Computed values

Q: What does r2SCAN with HSE06 band edges give for a vanadium substitutional on tungsten in Ba₂SrWO₆ (barium strontium tungsten oxide) (R3̄) (Δμ at the growth limit of lowest defect ΔHf)?
A: The formation energy with Fermi level in mid gap is 1.35 eV.

Task: estimate the HSE06 result for Vac_W in 2H-WTe₂.
Answer: transition level above valence band (-1/-2) 1.08 eV and transition level below conduction band (-1/-2) 0.16 eV

Task: estimate the r2SCAN + spin-orbit coupling result for V₂MoAu intermetallic (P4/nmm).
Answer: magnetic anisotropy constant -0.042 MJ/m³ and magnetic anisotropy energy -0.016 meV per magnetic atom

Q: What does r2SCAN+rVV10 give for BaCa₂Ir intermetallic (Cmcm)?
A: The field gradient Vzz (Ir) is -14.0 ×10²¹ V/m², the field gradient's asymmetry (Ir) is 0.46, the quadrupole coupling size (Ir) is 276 MHz and the highest NQR line (Ir) is 143 MHz.

Q: What does GW (G0W0@r2SCAN) give for CuBeGaSe3 (Cm)?
A: The calculated band gap is 1.96 eV.

Task: estimate the r2SCAN result for Ba₂PtAgZn intermetallic (P2₁/m).
Answer: field gradient Vzz (Pt) 25.2 ×10²¹ V/m², field gradient's asymmetry (Pt) 0.44 and field gradient's asymmetry (Ag) 0.07

Q: What does r2SCAN+rVV10 give for the 197Au nuclear gamma resonance (NGR) spectrum of RbAuNpSe₃ (rubidium gold neptunium selenide) (Cmcm)?
A: The quadrupole splitting (Au) is -1.07 mm/s, the field gradient Vzz (Au) is -10.0 ×10²¹ V/m² and the field gradient's asymmetry (Au) is 0.08.

Task: estimate the r2SCAN+rVV10 result for a NiAl(110)/NbC(110) stack.
Answer: contact angle 28 degrees